DFT results

MnNb₃P₄ (space group No. 187) / r²SCAN+rVV10 (remark: the magnetic order is undecided) / magnetic moment 0.39 μ_B/atom